R3m InGaZnO₄ with 11.1% of the Ga atoms replaced by W (1.4×10²¹ cm⁻³), layered Ga/Zn ordering, periodically repeated neutral impurities of C_s symmetry, r2SCAN lattice of the pure host crystal, spin-orbit coupling not included; r2SCAN (remark: the same calculation in HSE06 missed its lab check; another form is close in energy, and other methods may prefer it); theoretical band-gap change ΔE_g for jellium electron doping of the pure host to the same carrier concentration -0.002 eV; blue shift of the absorption edge of the undoped host at the same electron concentration in jellium 1.354 eV; optical mass of the pristine host at the same free-electron density with compensating jellium 0.465 m_0; Drude plasma frequency of the pristine host with the same electron concentration and a uniform compensating background 2.01 eV
Ruddlesden-Popper Sr4Ti3O10, (001) film at +2% biaxial strain, space group Aea2, the ideal Ruddlesden-Popper cell's axes a ≤ b; PBEsol (remark: the same calculation in PBEsol on the r2SCAN+rVV10 structure missed its lab check); aa component of the electronic dielectric tensor 5.37; high-frequency dielectric constant along b 5.37; optical dielectric constant along the c axis 5.42
monoclinic PtIn (C2/m), structure optimized with r2SCAN, axes chosen so that a > c > b; LAK; mean Fermi velocity v_F 8.08 ×10⁵ m/s
Mg-substituted polar orthorhombic Hf₀.₅Zr₀.₅O₂ with Mg on 3.12% of cation sites and 1.56% of the O sites vacant to compensate it, (001) film, 0% biaxial strain, one Zr₁₆Hf₁₅MgO₆₃ SQS; LDA (remark: not checked against measurements); direction-averaged clamped-strain static permittivity 22.8; static dielectric constant perpendicular to the film plane at constant strain 24.0; direction-averaged optical permittivity 5.25; low-frequency dielectric constant along [100], the long axis, at constant strain 19.9; static dielectric tensor component ε_22 at constant strain 24.5; low-frequency dielectric constant along [001], the polar axis, at constant strain 24.0
amorphous In-Zn mixed oxide with a molar In-to-Zn ratio of 1:3, H atom (neighbours Zn at 1.71 Å (which has 3 O), Zn at 1.72 Å (3 O); nearest O at 2.79 and 2.88 Å) at an O vacancy holding one H (charge -1; as H on metal; the missing O was bonded to 1 In and 3 Zn; nearest metals Zn at 2.0 Å, Zn at 2.1 Å, Zn at 2.4 Å, In at 2.5 Å and Zn at 3.1 Å); HSE06 on r²SCAN geometries (remark: such values missed their lab check, which had only other elements; a learned potential made the glass; it may ionize in a larger cell; metals trap two of the electrons, and in HSE06 such forms are almost never as stable as charge +1; includes a lasting rearrangement of the glass); ²H quadrupole coupling constant C_Q 0.043 MHz; quadrupole asymmetry parameter η 0.78
amorphous InGaZnO_x (In/Ga/Zn molar ratio 1/2/1), Zn atom (bonded to 4 O at 1.97 to 2.04 Å), quenched sample no. 2, free of defects; r2SCAN (remark: such values missed their lab check; a learned potential made the glass); electric quadrupole interaction constant C_Q(⁶⁷Zn) 19.5 MHz; quadrupole asymmetry parameter η 0.50
Al/o-HfO₂/Al stack in short circuit ((001)-oriented Pca2_1 film, (111)-oriented metal), 8 cation planes thick, fcc Al strained to fit the film, abrupt single-domain model, polarization counted from cubic fluorite, at the interface that the polarization points toward; r²SCAN+rVV10 (remark: not checked against measurements; the electrode is strained by up to 7.3%); areal density of O(film)–Al(electrode) contacts 7.6 per nm²; d_min(O_film–Al_electrode) 1.89 Å; average O(film)–Al(electrode) contact distance 1.89 Å; areal density of Hf(film)–Al(electrode) contacts 30.6 per nm²; d_min(Hf_film–Al_electrode) 2.92 Å; average Hf(film)–Al(electrode) contact distance 3.08 Å
cubic copper (Fm3̄m), solute element Ag at the (111)-oriented free surface, Ag adatom in a terrace hcp hollow of the unreconstructed stepped (332) surface, 11.7 Å terraces separated by close-packed B steps with triangular microfacets, one adatom per 7.6 Å of step; PBEsol (remark: converged only to about 0.04 eV); ΔΦ relative to the clean surface -0.37 eV